Calculated properties

Within PET-OMat-S (machine-learned potential), CuHf$_{4}$N$_{2}$S [P-6m2, #187] is found to have a formation enthalpy of -1.23 eV per atom.